r²SCAN on r²SCAN+rVV10 geometries predicts that one Xe atom in borophosphosilicate glass (Si<sub>28</sub>B<sub>6</sub>P<sub>4</sub>O<sub>75</sub>, B:P:Si = 3:2:14) (at one cell's lowest site, centred 2.95 Å from the nearest atom of the undisturbed glass, closest contact Xe to O 3.18 Å) (remark: not checked against measurements; the glass is a bond-switching model) has a solution energy (relative to the free gas, negative if bound) of 0.19 eV.

RPBE on rescaled r²SCAN geometries predicts that the point defect Br<sub>i</sub> in Al<sub>2</sub>Cu (I4/mcm) (most stable site, Br next to 4 Al and 4 Cu, host Al displaced off the lattice sites, Br taken from HBr with release of H2) (remark: not checked against measurements; the small cell strains the interstitial, raising its energy) has an E<sub>sol</sub> (no ZPE) of 2.94 eV and a solution energy including r2SCAN zero-point energy of 2.95 eV.

r²SCAN+rVV10 predicts that one CO2 molecule in amorphous SiO<sub>2</sub> (low density) (at one cell's lowest site, centred 2.85 Å from the nearest atom of the undisturbed glass, closest contact C to O 2.86 Å) (remark: not checked against measurements; the glass is a bond-switching model) has a solution energy (relative to the free gas, negative if bound) of -0.47 eV and a zero-point correction to the dissolution energy of 0.02 eV.

DFT (r2SCAN) gives the point defect Ag<sub>W</sub> in Si<sub>2</sub>W (I4/mmm) (rich limits set by the pure elements or spontaneous vacancies, ignoring other compounds) (remark: not checked against measurements; may not be converged with the cell's size) a solution energy of Ag under W-rich conditions, relative to bulk Ag of 4.24 eV and a solution energy of Ag under Si-rich conditions, relative to bulk Ag of 3.30 eV.